When ZnRh2Ca2 [Immm, No. 71] is calculated with MACE-MPA-0 (machine-learned potential), the frequency of the lowest Γ-point optical mode (negative values denote imaginary frequencies) is 85.77 cm^-1. When Cu3Sr [R-3m, No. 166] is calculated with PET-OMat-S (machine-learned potential), the cell volume per atom is 20 Å³/atom.